Computed values

Within harmonic transition-state theory on rev-vdW-DF2, CH3NH2(a) → CH2NH2(a) + H(a) on the Si-terminated (10-12) face of NbSi2 (remark: this method missed its lab check on barriers; the surface itself rearranges) is found to have a base-10 logarithm of the forward reaction rate constant in s⁻¹ at 200 °C of 0.2, a base-10 logarithm of the forward reaction rate constant in s⁻¹ at 300 °C of 2.3 and a base-10 logarithm of the forward reaction rate constant in s⁻¹ at 400 °C of 3.8.

Ni/Si-terminated NiSi(111) with adsorbed CH2CNH was studied in rev-vdW-DF2, where its ΔZPE of adsorption equals 0.12 eV, its net atoms-in-molecules (AIM) charge of the adsorbate equals -1.59 e, its work-function difference between the surface with and without the adsorbate, one adsorbate per 1.16 nm² equals -0.52 eV and its largest harmonic frequency of the adsorbed species equals 3334 cm⁻¹.